DFT results

beryllium interstitial in methylated silica glass (SiCOH) with two methyls per three silicon atoms, charge state 0, averaged over the lowest-energy site in each cell by r2SCAN (remark: the glass is a bond-switching model) => Be Bader charge 1.73 e, net magnetic moment (spin) 0.0 Bohr magnetons
titanium aluminum nitride (Ti₂AlN) (#194), Be-on-N substitution (BeN) by r2SCAN => net Bader charge of beryllium -0.78 e, Be magnetic moment 0 Bohr magnetons, V_rel 10.3 Å3, d_min(Be-Ti) 2.19 Å
TiC (Fm-3m), Be migration by the vacancy mechanism, on C's site, paired with a vacancy of C by r2SCAN => QB(Be, TS) from Bader charge analysis 0.21 e, μ(Be) at the transition state 0 Bohr magnetons, V_rel (saddle point) 11.9 Å3, closest Be-C contact in the saddle-point configuration 1.70 Å
wurtzite BeO (P63mc), F on O's site next to a vacancy of O, charge -1, atom: Be with 2 O at 1.80 Å and 4 Be at 2.11 to 2.21 Å, 1.1 Å from the defect by r2SCAN (remark: leaves out electrons in basins with no nucleus) => QTAIM atomic charge of Be in the ground state 1.45 e, defect-induced change in the Bader charge on beryllium -0.27 e